DFT results

## cubic LaScAl2 (Fm-3m)
DFT (PBEsol) results
electronic DOS in a window of about ±0.2 eV centered on the Fermi energy: 0.428 states/eV per atom
average vF: 4.272 10⁵ m/s
G_VRH: 41.09 GPa
Hill-averaged Young's modulus: 101.6 GPa
elastic tensor component C11: 86.32 GPa
elastic tensor component C12: 53.08 GPa

## orthorhombic AgAl5 (Pmmm)
mBEEF results
remark: doubtful
electronic DOS in a window of about ±0.2 eV centered on the Fermi energy: 0.311 states/eV per atom

## Ir2Si (Fm-3m)
MS-B86bl results
electronic DOS in a window of about ±0.2 eV centered on the Fermi energy: 0.818 states/eV per atom
average vF: 6.713 10⁵ m/s

## tetragonal ZrPd5Ga (P4/mmm)
hybrid DFT (HSE06) results
electronic DOS in a window of about ±0.2 eV centered on the Fermi energy: 0.140 states/eV per atom

## hexagonal ScPtAl (P-62m), on the lattice of ScPtGa
hybrid DFT (HSE06) results
electronic DOS in a window of about ±0.2 eV centered on the Fermi energy: 0.539 states/eV per atom

## rhombohedral HfW2Si2C5 (R3m)
MN15-L results
remark: doubtful: the average over energy may be far from the value at the Fermi level itself, and can even change the other way
electronic DOS in a window of about ±0.2 eV centered on the Fermi energy: 0.322 states/eV per atom

## hexagonal Y2In (P6_3/mmc)
DFT (r2SCAN) results
electronic DOS in a window of about ±0.2 eV centered on the Fermi energy: 1.287 states/eV per atom

## TaMnIrNi (Pmmm), on the lattice of VMnIrNi
r2SCAN+rVV10 results
electronic DOS in a window of about ±0.2 eV centered on the Fermi energy: 0.505 states/eV per atom
average vF: 4.481 10⁵ m/s
spin polarization P close to the Fermi level: -54.39 %
largest local spin magnetic moment μ_spin: 2.865 Bohr magnetons